Calculated properties

CdI2-type CoBr2, 2D slab, 2-layer-thick film
functional: HSE12
net magnetization: 1.00 μB per atom